DFT results

Task: estimate the r2SCAN+rVV10 on rescaled rev-vdW-DF2 geometries result for TiN(100) with one N at 2.1 Å depth replaced by Sc (relaxed Sc position: off-site) (remark: the same calculation in rev-vdW-DF2 missed its lab check on pure metals; run without spin, though it may be magnetic; metastable, as a structure with a displaced host atom lies over 1 eV lower).
Answer: defect formation energy of substitutional Sc at N site, referenced to elemental solid Sc and gaseous NH$_3$ minus 3/2 H$_2$ 10.89 eV and E$_{segr}$ from a like site at 4.3 Å depth to this site (negative if exothermic) 0.29 eV

Q: What does BEEF-vdW on rescaled rev-vdW-DF2 geometries give for Br in place of one Al atom 5.7 Å below the Al-terminated NiAl(100) surface (remark: the same calculation in rev-vdW-DF2 missed its lab check on pure metals; the clean slab may be magnetic)?
A: The substitution energy ΔE$_{sub}$ (Br source: HBr gas minus 0.5 H$_2$, Al sink: solid Al) is 4.66 eV.

Q: What does rev-vdW-DF2 give for substitutional Ge at the Ti site 2.8 Å below the Si/Ti-terminated C54-TiSi$_2$(131) surface (lattice constants ordered a < b < c, germanium displaced from the site upon relaxation) (remark: this method missed its lab check on pure metals; metastable, as a structure with a displaced host atom lies lower)?
A: The substitutional energy of Ge at the Ti site (μ_Ge and μ_Ti from the pure solids) is 3.86 eV and the E$_{segr}$ from a like site at 4.6 Å depth to this site (negative if exothermic) is -0.08 eV.

Task: estimate the BEEF-vdW on rescaled rev-vdW-DF2 geometries result for a substitutional Sc impurity at a lattice site 3.7 Å beneath the (110) surface of Cu (remark: the same calculation in rev-vdW-DF2 missed its lab check on pure metals).
Answer: substitutional energy of Sc at the Cu site (μ_Sc and μ_Cu from the pure solids) -0.18 eV

Q: What does BEEF-vdW on rescaled rev-vdW-DF2 geometries give for substitutional Sc on one Al site 4.0 Å below the Al-terminated Al$_3$Ti(110) surface (remark: the same calculation in rev-vdW-DF2 missed its lab check on pure metals)?
A: The substitutional energy of Sc at the Al site (μ_Sc and μ_Al from the pure solids) is 0.56 eV.

Task: estimate the BEEF-vdW on rescaled rev-vdW-DF2 geometries result for S substituting for one Si atom at a depth of 1.9 Å in Co/Si-terminated CoSi$_2$(110) (remark: the same calculation in rev-vdW-DF2 missed its lab check on pure metals).
Answer: formation energy of substitutional S on the Si site relative to H$_2$S(g) − H$_2$(g) and Si(s) 1.14 eV and E$_{segr}$ from a like site at 3.8 Å depth to this site (negative if exothermic) 0.13 eV

Q: What does BEEF-vdW on rescaled rev-vdW-DF2 geometries give for Pt in place of one Zr atom 1.1 Å below the Si-terminated ZrSi2(021) surface (axes c < a < b) (remark: the same calculation in rev-vdW-DF2 missed its lab check on pure metals)?
A: The substitutional energy of Pt at the Zr site (μ_Pt and μ_Zr from the pure solids) is 1.36 eV and the E$_{segr}$ from a like site at 4.6 Å depth to this site (negative if exothermic) is -1.41 eV.

Q: What does PBEsol on r2SCAN geometries give for Re on Zr's site in amorphous Cu50Zr50 (mean over sites) (remark: not checked against measurements; a learned potential made the glass; only 1 site gave a value)?
A: The formation energy of the substitutional atom, bulk Re and Zr references is 0.87 eV.